| crystal | case | theory | remark | result |
|---|---|---|---|---|
| amorphous form of In₂O₃ | In atom (bonded to 6 O at 2.10 to 2.22 Å), non-defective cell, melt-quench realization 7 | r2SCAN with semicore states | such values missed their lab check, which had only other elements; a learned potential made the glass | quadrupole coupling constant C_Q of ¹¹⁵In 145 MHz |
| amorphous In-Ga oxide (In:Ga = 2:1) | In atom (bonded to 6 O; 3.39 Å from the defect) at an O vacancy (charge +2; the missing O was bonded to 3 In; nearest metals In at 2.2 Å, In at 2.3 Å, In at 2.5 Å, In at 3.4 Å and In at 3.4 Å) | LAK on r2SCAN geometries | such values missed their lab check, which had only other elements; a learned potential made the glass | quadrupole coupling constant C_Q of ¹¹⁵In 195 MHz |
| amorphous In-Zn oxide (In:Zn = 5:1) | In atom (bonded to 6 O; 3.67 Å from the defect) at an O vacancy (charge 0; the missing O was bonded to 1 In and 2 Zn; nearest metals Zn at 1.6 Å, Zn at 1.6 Å, In at 1.8 Å, In at 3.1 Å and In at 3.6 Å) | LAK on r2SCAN geometries | such values missed their lab check, which had only other elements; a learned potential made the glass | quadrupole coupling constant C_Q of ¹¹⁵In -313 MHz |
| indium gallium oxide (amorphous, 1 In per 1 Ga) | In atom (bonded to 5 O at 2.06 to 2.20 Å), non-defective cell, melt-quench realization 8 | r2SCAN with semicore states | such values missed their lab check, which had only other elements; a learned potential made the glass; the sign means little, as η is near 1 | quadrupole coupling constant C_Q of ¹¹⁵In -168 MHz |
| amorphous In-Ga-Zn oxide (In:Ga:Zn = 2:3:1) | In atom (bonded to 5 O; 3.53 Å from the defect) at an O vacancy holding two H (charge +2; as one H on metal and a hydroxyl; the missing O was bonded to 2 In and 1 Ga; nearest metals Ga at 1.8 Å, In at 2.1 Å, In at 2.5 Å, Ga at 2.9 Å and Zn at 3.1 Å) | LAK on r2SCAN geometries | such values missed their lab check, which had only other elements; a learned potential made the glass | quadrupole coupling constant C_Q of ¹¹⁵In 306 MHz |
| indium gallium oxide (amorphous, 3 In per 1 Ga) | In atom (bonded to 5 O at 2.04 to 2.19 Å), non-defective cell, melt-quench realization 5 | LAK on r2SCAN geometries | such values missed their lab check, which had only other elements; a learned potential made the glass; the sign means little, as η is near 1 | quadrupole coupling constant C_Q of ¹¹⁵In 180 MHz |
| amorphous oxide with a metal composition of In:Ga:Zn = 2:2:1 | In atom (bonded to 5 O; 3.69 Å from the defect) at interstitial H (charge +1; as a hydroxyl; nearest metals In at 2.7 Å, Zn at 2.9 Å, In at 3.0 Å, Zn at 3.0 Å and In at 3.0 Å) | r2SCAN | such values missed their lab check, which had only other elements; a learned potential made the glass; includes a lasting rearrangement of the glass | quadrupole coupling constant C_Q of ¹¹⁵In -115 MHz; EFG tensor asymmetry 0.05 |
| amorphous oxide with a metal composition of In:Ga:Zn = 3:1:2 | In atom (bonded to 6 O; 3.63 Å from the defect) at an O vacancy holding two H (charge 0; as two H on metals; the missing O was bonded to 1 In and 2 Zn; nearest metals Zn at 2.0 Å, In at 2.0 Å, Zn at 2.3 Å, In at 3.2 Å and Ga at 3.5 Å) | LAK on r2SCAN geometries | such values missed their lab check, which had only other elements; a learned potential made the glass | quadrupole coupling constant C_Q of ¹¹⁵In -187 MHz |
| amorphous oxide with a metal composition of In:Ga:Zn = 10:1:1 | In atom (bonded to 6 O; 3.56 Å from the defect) at an O vacancy holding two H (charge +2; as one H on metal and a hydroxyl; the missing O was bonded to 2 In and 1 Ga; nearest metals Ga at 1.8 Å, In at 2.0 Å, In at 2.3 Å, In at 3.2 Å and In at 3.5 Å) | HSE06 on r2SCAN geometries | such values missed their lab check, which had only other elements; a learned potential made the glass | quadrupole coupling constant C_Q of ¹¹⁵In 166 MHz |
| amorphous InGaZnO4 (cooled at 270 K/ps) | In atom (bonded to 5 O; 3.32 Å from the defect) at an O vacancy with one H 4.0 Å away (charge -1; as H on metal; the missing O was bonded to 2 In and 1 Ga; the metals nearest to the vacant site are Zn at 1.7 Å, In at 2.0 Å, In at 2.5 Å, Zn at 3.0 Å and Ga at 3.5 Å) | r2SCAN | such values missed their lab check, which had only other elements; a learned potential made the glass; it may ionize in a larger cell; metals trap two of the electrons, and in HSE06 such forms are almost never as stable as charge +1 | quadrupole coupling constant C_Q of ¹¹⁵In 222 MHz; EFG tensor asymmetry 0.62 |
| indium zinc oxide (amorphous, 1 In per 2 Zn) | In atom (bonded to 6 O at 2.12 to 2.30 Å), non-defective cell, melt-quench realization 6 | r2SCAN with semicore states | such values missed their lab check, which had only other elements; a learned potential made the glass | quadrupole coupling constant C_Q of ¹¹⁵In 107 MHz |
| amorphous In-Ga-Zn oxide (In:Ga:Zn = 5:1:6) | In atom (bonded to 6 O; 3.90 Å from the defect) at an O vacancy holding one H (charge +1; as H on metal; the missing O was bonded to 1 In and 2 Zn; nearest metals Zn at 1.9 Å, Zn at 2.0 Å, In at 2.3 Å, Zn at 2.8 Å and Zn at 3.1 Å) | LAK on r2SCAN geometries | such values missed their lab check, which had only other elements; a learned potential made the glass; includes a lasting rearrangement of the glass | quadrupole coupling constant C_Q of ¹¹⁵In 102 MHz |
| indium zinc oxide (amorphous, 2 In per 1 Zn) | In atom (bonded to 5 O at 2.08 to 2.29 Å), non-defective cell, melt-quench realization 4 | LAK on r2SCAN geometries | such values missed their lab check, which had only other elements; a learned potential made the glass | quadrupole coupling constant C_Q of ¹¹⁵In -276 MHz |
| amorphous oxide with a metal composition of In:Ga:Zn = 2:1:3 | In atom (bonded to 6 O at 2.13 to 2.25 Å), non-defective cell, melt-quench realization 3 | r2SCAN with semicore states | such values missed their lab check, which had only other elements; a learned potential made the glass | quadrupole coupling constant C_Q of ¹¹⁵In 168 MHz |
| amorphous oxide with a metal composition of In:Ga:Zn = 3:2:1 | In atom (with a share of the trapped electrons; neighbours O at 2.18, 2.18, 2.19 and 2.37 Å; nearest metal Ga at 2.68 Å; 1.85 Å from the defect) at an O vacancy holding one H (charge -1; as H on metal; the missing O was bonded to 1 In, 2 Ga and 1 Zn; nearest metals Ga at 1.8 Å, In at 1.9 Å, Ga at 2.3 Å, Zn at 2.3 Å and Ga at 3.5 Å) | HSE06 on r2SCAN geometries | such values missed their lab check, which had only other elements; a learned potential made the glass; metals trap two of the electrons, and in HSE06 such forms are almost never as stable as charge +1 | quadrupole coupling constant C_Q of ¹¹⁵In -254 MHz; EFG tensor asymmetry 0.32 |
| amorphous oxide with a metal composition of In:Ga:Zn = 4:1:1 | In atom (bonded to 5 O at 2.03 to 2.54 Å), non-defective cell, melt-quench realization 5 | LAK on r2SCAN geometries | such values missed their lab check, which had only other elements; a learned potential made the glass | quadrupole coupling constant C_Q of ¹¹⁵In -311 MHz |